Q: What does r2SCAN+rVV10 give for MgBe2Se3 in Cmc2_1, No. 36?
A: The net magnetic moment is 0.0 μB/atom.

Task: estimate the r2SCAN result for V8O in I4/mmm.
Answer: net magnetic moment 0.0 μB/atom